DFT results

Within r²SCAN, trigonal Sc2SeO6 [P321, no. 150] is found to have an energy above the convex hull of 31 meV atom⁻¹, a crystal binding energy relative to isolated atoms of 5.51 eV per atom and a crystallographic density D_x of 4.42 g/cm³.